DFT results

When Ta3Ge (tantalum germanide) (space group #62) is calculated with r2SCAN, with independent particles, the imaginary part of the film's refractive index at 193 nm is 2.42, the optical constant n of the film at a wavelength of 193 nm is 2.01 and the thickness for OD 3 at 193 nm is 43 nm.
We ran r2SCAN+rVV10 on K3InP2 (space group Ibam) and found that its V/N is 31 Å³/atom.
We ran DFT (r2SCAN) on CuFeSeS (space group Pmm2) and found that its highest magnetic moment on any atom is 3.38 μB, its magnetization is 0.00 T and its energy of the lowest non-ferromagnetic order relative to the ferromagnetic state is -387 meV per magnetic atom.
We ran hybrid DFT (HSE06) on LiSrSb (lithium strontium antimonide) (space group #62) and found that its calculated electronic band gap is 1.2 eV.